Calculated properties

SiMe4 adsorbed on dried amorphous SiO2, with strained, exposed Si and 1.4 free OH per nm² (molecular adsorption, coverage 0.69 nm⁻²) was studied in ωB97M-V//r2SCAN+rVV10 (remark: the same calculation in r2SCAN+rVV10 missed its lab check; one small patch, and a learned potential made the glass; the surface is metastable, as it has a lower form), where its Ead (negative values indicate attraction to the surface) equals -0.54 eV. Within ωB97M-V//r2SCAN+rVV10, EtSH adsorbed on Si(100)-(2×1), with one F on each dimer atom (molecular adsorption, coverage 0.85 nm⁻²) (remark: not checked against measurements) is found to have an Ead (negative values indicate attraction to the surface) of -0.46 eV.